Calculated properties

Task: estimate the PBEsol + spin-orbit coupling result for B33 NiHf.
Answer: energy below which phonons contribute half of the electrical resistivity at 77 K 9.6 meV

Q: What does PBEsol + spin-orbit coupling give for TaW3 (P2/m)?
A: The energy below which phonons contribute half of the electrical resistivity at 77 K is 19 meV.

Q: What does PBEsol + spin-orbit coupling give for WRu3 (P63/mmc)?
A: The energy below which phonons contribute half of the electrical resistivity at 77 K is 17 meV.

Q: What does r2SCAN give for CrB-type RhTh?
A: The energy below which phonons contribute half of the electrical resistivity at 77 K is 8.8 meV.

Q: What does r2SCAN give for AlNiLu (P-62m, No. 189)?
A: The energy below which phonons contribute half of the electrical resistivity at 77 K is 11 meV.

Q: What does r2SCAN give for L12 Rh3Ti?
A: The energy below which phonons contribute half of the electrical resistivity at 77 K is 20 meV.

Task: estimate the r2SCAN result for YAlC (Cmcm).
Answer: energy below which phonons contribute half of the electrical resistivity at 77 K 18 meV

Q: What does r2SCAN give for PdHfAs (P-62m, No. 189)?
A: The energy below which phonons contribute half of the electrical resistivity at 77 K is 8.6 meV.

Task: estimate the r2SCAN result for Zr2Sc2N3 (C2/m, No. 12).
Answer: energy below which phonons contribute half of the electrical resistivity at 77 K 21 meV

Q: What does PBEsol + spin-orbit coupling give for Sc3Sb2Te (Immm, No. 71)?
A: The energy below which phonons contribute half of the electrical resistivity at 77 K is 14 meV.

Q: What does r2SCAN give for Y2ZrN3 (P-3m1)?
A: The energy below which phonons contribute half of the electrical resistivity at 77 K is 22 meV.

Task: estimate the r2SCAN result for La2Rh2Au (Cmmm).
Answer: energy below which phonons contribute half of the electrical resistivity at 77 K 5.8 meV

Task: estimate the r2SCAN result for SnAgLi2 (F-43m, No. 216).
Answer: energy below which phonons contribute half of the electrical resistivity at 77 K 9.2 meV

Q: What does r2SCAN give for rock salt ScSe (Fm-3m, No. 225)?
A: The energy below which phonons contribute half of the electrical resistivity at 77 K is 8.0 meV.

Task: estimate the PBEsol + spin-orbit coupling result for PbAl5Ba5 (P-6m2, No. 187).
Answer: energy below which phonons contribute half of the electrical resistivity at 77 K 8.5 meV

Task: estimate the r2SCAN result for NiV3Hf2 (R-3m, No. 166).
Answer: energy below which phonons contribute half of the electrical resistivity at 77 K 13 meV

Task: estimate the r2SCAN result for CuNiCa (Imma, No. 74).
Answer: energy below which phonons contribute half of the electrical resistivity at 77 K 15 meV

Q: What does PBEsol + spin-orbit coupling give for Sc6Te2S (C2/m)?
A: The energy below which phonons contribute half of the electrical resistivity at 77 K is 14 meV.

Task: estimate the r2SCAN result for V3Ta2Si (P63/mmc, No. 194).
Answer: energy below which phonons contribute half of the electrical resistivity at 77 K 14 meV

Q: What does r2SCAN give for Al2IrBa (Cmcm, No. 63)?
A: The energy below which phonons contribute half of the electrical resistivity at 77 K is 9.9 meV.

Task: estimate the PBEsol + spin-orbit coupling result for Zr2CSb (P63/mmc, No. 194).
Answer: energy below which phonons contribute half of the electrical resistivity at 77 K 13 meV

Task: estimate the PBEsol + spin-orbit coupling result for HfTa2 (P63/mmc).
Answer: energy below which phonons contribute half of the electrical resistivity at 77 K 11 meV

Task: estimate the r2SCAN result for Al7Mg6 (R-3m, No. 166).
Answer: energy below which phonons contribute half of the electrical resistivity at 77 K 17 meV

Task: estimate the r2SCAN result for Au2AgCu (P4/mmm, No. 123).
Answer: energy below which phonons contribute half of the electrical resistivity at 77 K 9.3 meV

Task: estimate the r2SCAN result for NbTa4 (I4/m, No. 87).
Answer: energy below which phonons contribute half of the electrical resistivity at 77 K 12 meV

Q: What does PBEsol + spin-orbit coupling give for BiPd (P63/mmc, No. 194)?
A: The energy below which phonons contribute half of the electrical resistivity at 77 K is 7.9 meV.

Q: What does r2SCAN give for Ga3Pd2Mg2 (C2/m, No. 12)?
A: The energy below which phonons contribute half of the electrical resistivity at 77 K is 11 meV.

Q: What does r2SCAN give for AgCu4Ho (F-43m, No. 216)?
A: The energy below which phonons contribute half of the electrical resistivity at 77 K is 14 meV.

Q: What does r2SCAN give for NiGa2 (I4/mmm)?
A: The energy below which phonons contribute half of the electrical resistivity at 77 K is 14 meV.

Q: What does r2SCAN give for NiBiSe (P213, No. 198)?
A: The energy below which phonons contribute half of the electrical resistivity at 77 K is 12 meV.

Task: estimate the r2SCAN result for Zr5Ge3N (P63/mcm, No. 193).
Answer: energy below which phonons contribute half of the electrical resistivity at 77 K 14 meV

Q: What does r2SCAN give for NiGe2 (Cmce)?
A: The energy below which phonons contribute half of the electrical resistivity at 77 K is 14 meV.